Simulation summary

Hf2(CN2)N2 in P-3m1, (01-11) surface; r²SCAN+rVV10; ionization potential (IP) 5.76 eV